{"formula": "Ni2Sc2Se7", "sg": "Fd-3m", "xc": "vdW-DF", "remark": "doubtful: it includes the strain energy of another functional's geometry", "formation energy [eV per atom]": -0.78}
{"formula": "Bi2KRbO4 (100)", "sg": "C2", "case": "slab thickness = 16.3 Å", "xc": "DFT (LDA)", "remark": "doubtful: it includes the strain energy of another functional's geometry", "surface energy σ [J/m2]": 0.50}
{"formula": "RhMgSr2O6 (100)", "sg": "I4/m", "case": "slab thickness = 8.3 Å", "xc": "DFT-r2SCAN", "remark": "not the ground state", "electron work function [eV]": 5.27}
{"formula": "Sn2RuLa6", "sg": "P-62m", "xc": "optB88-vdW", "remark": "doubtful: it includes the strain energy of another functional's geometry", "formation energy [eV per atom]": -0.46}
{"formula": "MgCd4Se5", "sg": "I-4", "case": "(100) surface, 19.1 Å film", "xc": "DFT (LDA)", "IP [eV]": 5.72}
{"formula": "GaAu2Y3Mg3 (10-10)", "sg": "P-62m", "case": "slab thickness = 19.7 Å", "xc": "DFT-HSE06", "electron work function [eV]": 3.30}
{"formula": "CsKPt2O4", "sg": "Amm2", "case": "(010) surface, 10.2 Å film", "xc": "DFT-r2SCAN", "DOS near E_F (about ±0.2 eV) [states/eV per atom]": 0.519}
{"formula": "Al2Ga2P3Sb", "sg": "C2", "case": "neutral Sb-on-Al antisite (SbAl), vs. pure elements, 32 atoms/cell", "xc": "vdW-DF2", "energy of formation [eV]": 2.95}
{"formula": "AlGaNAs", "sg": "P2221", "case": "neutral As vacancy (VAs), cell size N_atoms = 32", "xc": "DFT-PBEsol", "DOS near E_F (about ±0.4 eV) [states/eV per atom]": 0.139}
{"formula": "strontium orthovanadate (Sr3V2O8)", "sg": "C2", "case": "(100) face, slab thickness = 8.7 Å", "xc": "DFT-r2SCAN", "IP [eV]": 6.11}
{"formula": "Ni12Y", "sg": "I4/mmm", "xc": "DFT-r2SCAN", "DOS near E_F (about ±0.4 eV) [states/eV per atom]": 1.173, "DOS spin polarization near E_F [%]": -70.09, "maximum local spin moment [μ_B]": 0.724}
{"formula": "YCaPTe", "sg": "R3m", "xc": "MACE-MPA-0 (machine-learned potential)", "elastic stiffness constant C44 [GPa]": 40.80, "VRH Poisson's ratio": 0.217, "longitudinal sound velocity v_l (polycrystalline) [km/s]": 4.816, "isotropic aggregate V_S [km/s]": 2.895, "θ_D from elastic constants [K]": 316.2}
{"formula": "NiCo2FeSe6", "sg": "R3", "case": "Pt replacing Co (PtCo) (site 2 of 2), 1 out of 6", "xc": "PBEsol+DMFT", "maximum PM-phase persistent d-shell moment [μ_B]": 0.701, "max. d-shell μ_inst [μ_B]": 1.830}
{"formula": "RhMo2Ta3", "case": "(010)-oriented film, slab thickness ca. 13 Å, Miller indices {110} in the underlying cubic lattice, W substitution at the outermost Mo positions", "xc": "DFT-r2SCAN", "DOS near E_F (about ±0.2 eV) [states/eV per atom]": 0.744}
{"formula": "Ag3LaSb2", "sg": "P-3m1", "case": "neutral La-on-Ag antisite (LaAg) (6-fold site), cell size N_atoms = 36", "xc": "DFT-PBEsol", "remark": "doubtful", "total spin moment m_s of the cell [μ_B]": 0.351, "maximum local spin moment [μ_B]": 0.039}
{"formula": "NiRh2Sc", "sg": "P4/mmm", "case": "Pt replacing Ni (PtNi), 1 out of 8", "xc": "rMS-RPBEl", "remark": "doubtful: it includes the strain energy of another functional's geometry", "ΔE_sub [eV]": -1.02}
{"formula": "Mo6V", "sg": "C2/m", "xc": "DFT-r2SCAN", "V/N [Å³ per atom]": 15.3}
{"formula": "WTiGe2Si2", "sg": "F222", "xc": "DFT-HSE06", "DOS near E_F (about ±0.4 eV) [states/eV per atom]": 0.218}
{"formula": "Pb2Si5Ge3O18", "sg": "Pm", "xc": "DFT-PBEsol", "formation energy [eV per atom]": -2.25}
{"formula": "CuFe4Hf5 (110)", "sg": "P4/mmm", "case": "slab thickness = 8.7 Å", "xc": "DFT-HSE06", "remark": "doubtful: it includes the strain energy of another functional's geometry", "surface energy σ [J/m2]": 1.60}
{"formula": "LaOs2Cu2C", "sg": "P4/mmm", "xc": "DFT-r2SCAN", "DOS near E_F (about ±0.4 eV) [states/eV per atom]": 0.663}
{"formula": "Al2GaPdLa (010)", "sg": "Imm2", "case": "slab thickness = 8.7 Å", "xc": "optB88-vdW", "remark": "doubtful: it includes the strain energy of another functional's geometry", "surface energy σ [J/m2]": 1.25}
{"formula": "Ba3ZnNi2O6", "sg": "C2", "xc": "OFR2", "maximum local spin moment [μ_B]": 1.478}
{"formula": "Mg2BaP2O8", "sg": "P-3", "xc": "DFT-PBEsol", "bulk modulus B [GPa]": 72}